| compound | symmetry | functional | frequency of the lowest Γ-point optical mode (negative values denote imaginary frequencies) [cm^-1] |
|---|---|---|---|
| rubidium dichloroiodide | R-3m, #166 | HSE06 | 27.46 |